Crystal	Symmetry	System	Theory	Remark	Result
palladium bismuth sulfide PdBiS	P213, No. 198	substitutional I on the S site (I_S), 1 in 8	r2SCAN	-	substitution energy 0.80 eV
hafnium manganese antimonide Hf5MnSb2	C2/c, No. 15	-	r2SCAN	-	density of states N(E) averaged over approximately EF ± 0.4 eV 0.737 states/eV per atom; spin polarization near the Fermi level 20.69 %; maximum local spin moment 2.624 μ_B
Pt2S3Se	C2/m, No. 12	-	HSE06+D3	-	volume per atom 20.7 A^3/atom
intermetallic MgPt6Bi	P4/mmm, No. 123	neutral Mg interstitial (Mg_i), 32-atom cell, from the pure elements	vdW-DF2	doubtful: it includes the strain energy of another functional's geometry	formation enthalpy 4.85 eV